First-principles data

We ran PET-OMat-S (machine-learned potential) on RuPtNi₃Al₅ (space group #99) and found that its formation energy from the elements is -0.73 eV atom⁻¹.

When a neutral strontium monovacancy (V_Sr) (20-fold site) in Sr₃Pd₈Au (space group #12) (36-atom cell, μi = μi(pure element)) is calculated with SevenNet-l3i5 (machine-learned potential), the formation enthalpy is 3.38 eV.